Simulation summary

## monoclinic Sb2S3 in C2/m, #12
PBE+D3(BJ) results
cell length a: 6.720 Å
lattice constant b: 3.879 Å
cell length c: 9.334 Å
density: 4.777 g/cm³
average nearest-neighbour interatomic distance: 2.704 Å
average distance between S and its 3 nearest neighbours: 2.732 Å
expt.: Sb2S3 (Pnma): density 4.64 g/cm³ (288 to 298 K)

## tetragonal Au3Cu in P4/mmm, #123, at a (001) biaxial strain of +1.5%
DFT (PBE) results
cell length a: 4.106 Å

## hexagonal MoRu in P-6m2, #187, gold-for-ruthenium substitution, site fraction 1/18
DFT (PBE) results
cell length a: 2.769 Å
cell length c: 4.459 Å
avg. dopant–NN distance (12 neighbors): 2.799 Å
relative change in mean atomic volume: 0.568 %

## orthorhombic ordered W0.75Mo0.25Si2 in Cmmm, #65
DFT (r2SCAN) results
cell length a: 4.541 Å
lattice constant b: 7.807 Å
cell length c: 9.084 Å

## SnSTe, freestanding sheet
DFT (PBE) results
cell length a: 3.894 Å
average nearest-neighbour interatomic distance: 2.754 Å
vertical distance between the top and bottom atoms: 3.320 Å
average distance between Te and its 3 nearest neighbours: 2.942 Å

## rhombohedral Hf2Ti2C3N in R-3m, #166
DFT (PBEsol) results
cell length a: 3.148 Å
cell length c: 30.50 Å

## hexagonal NbP in P6_3/mmc, #194, oxygen-for-phosphorus substitution, 5.56% O doping
DFT (PBEsol) results
cell length a: 3.253 Å
cell length c: 6.686 Å
avg. dopant–NN distance (6 neighbors): 2.479 Å
relative change in mean atomic volume: -1.262 %

## WZ AlAs, zinc-for-aluminum substitution, site fraction 1/18
DFT (PBEsol) results
cell length a: 4.006 Å
cell length c: 6.583 Å
avg. dopant–NN distance (4 neighbors): 2.439 Å
relative change in mean atomic volume: -0.207 %

## orthorhombic ordered Sn0.75Ge0.25O2 in Immm, #71
DFT (LDA) results
cell length a: 6.237 Å
lattice constant b: 6.568 Å
cell length c: 6.584 Å
density: 6.855 g/cm³
average nearest-neighbour interatomic distance: 1.953 Å
average distance between Ge and its 6 nearest neighbours: 1.919 Å

## orthorhombic Ta2O5 in Cmmm, #65
DFT (PBEsol) results
cell length a: 3.845 Å
lattice constant b: 13.01 Å
cell length c: 3.863 Å
density: 7.596 g/cm³
average nearest-neighbour interatomic distance: 1.936 Å
shortest nearest-neighbor distance: 1.903 Å
expt.: Ta2O5 (orthorhombic): density 8.02 g/cm³ (theoretical density)

## InAl2N3 in Cmc21
DFT (r2SCAN) results
cell length a: 9.760 Å
lattice constant b: 5.611 Å
cell length c: 5.199 Å
density: 4.919 g/cm³
average nearest-neighbour interatomic distance: 1.934 Å
shortest nearest-neighbor distance: 1.888 Å

## alpha-Zr in P63/mmc, Na substituting for Zr, 1 in 36
DFT (r2SCAN) results
cell length a: 3.247 Å
cell length c: 5.153 Å
avg. dopant–NN distance (12 neighbors): 3.238 Å
relative change in mean atomic volume: 0.128 %

## tetragonal Li6O2ClBr in P4/mmm, #123
DFT (PBE) results
cell length a: 3.936 Å
cell length c: 7.876 Å

## orthorhombic GaAl2P3 in Imm2, #44, germanium-for-gallium substitution, -2% (100) biaxial strain ({110} of the parent cubic lattice), 1 out of 5 replaced
DFT (PBEsol) results
cell length a: 3.785 Å
lattice constant b: 3.937 Å
cell length c: 16.04 Å
avg. dopant–NN distance (4 neighbors): 2.360 Å
relative change in mean atomic volume: 0.561 %

## orthorhombic MgCdZn2O4 in Amm2, #38, silver-for-cadmium substitution, site fraction 1/4
DFT (r2SCAN) results
cell length a: 3.289 Å
lattice constant b: 7.871 Å
cell length c: 8.278 Å
avg. dopant–NN distance (4 neighbors): 2.214 Å
relative change in mean atomic volume: -0.742 %

## CoSi in R3, under +1.6% of biaxial strain in the (111) plane
DFT (PBEsol) results
cell length a: 6.302 Å
cell length c: 7.512 Å